Calculated properties

When an In atom (neighbours O at 2.03, 2.06, 2.09 and 2.10 Å; nearest metal Zn at 2.94 Å; 3.07 Å from the defect) at interstitial H (charge +1; as a hydroxyl; nearest metals In at 2.6 Å, In at 2.7 Å, In at 3.0 Å, In at 3.1 Å and In at 3.1 Å) in a-InZnO (In:Zn = 2:1) is calculated with r²SCAN (remark: such values missed their lab check, which had only other elements; a learned potential made the glass; includes a lasting rearrangement of the glass), the C_Q (e²qQ/h) of ¹¹⁵In is 220 MHz and the asymmetry ηQ of the quadrupole coupling tensor is 0.89.
When an In atom (bonded to 6 O; 3.91 Å from the defect) at an O vacancy holding two H (charge +2; as one H on metal and a hydroxyl; the missing O was bonded to 4 In; nearest metals In at 2.1 Å, In at 2.3 Å, In at 2.5 Å, In at 2.6 Å and Ga at 3.3 Å) in amorphous phase of In-Ga-Zn-O with 4:1:1 cation stoichiometry is calculated with HSE06 on r2SCAN geometries (remark: such values missed their lab check, which had only other elements; a learned potential made the glass), the C_Q (e²qQ/h) of ¹¹⁵In is -224 MHz.